PBE0-D3(BJ)//ωB97X-D3(BJ) run on gaseous SiHClBr, name: bromochlorosilyl radical (remark: not checked against measurements) finished: ionisation energy (vertical) = 8.84 eV, VEA = 1.47 eV, adiabatic electron affinity EA_ad = 2.33 eV, anion VDE = 3.02 eV